Simulation summary

Al1 Cd1 In1 O4 in Imma by DFT-HSE06 → atomic volume 12.1 Å³/atom